Calculated properties

formula; space group; case; theory; remark; Hf 4f core-level shift relative to the perfect crystal [eV]
hafnium(IV) silicate (HfSiO4); I4_1/amd, no. 141; P(Si)-V(O) associate, charge -3, atom: Hf with 7 O at 2.15 to 2.44 Å and 1 P at 2.42 Å, 2.4 Å from the defect; PBEsol ΔSCF on r2SCAN geometries; "such values missed their lab check, which had only other elements; the frozen core may make Hf's shifts 10 to 20% too large; less sure, as charge may have moved towards the hole"; -2.16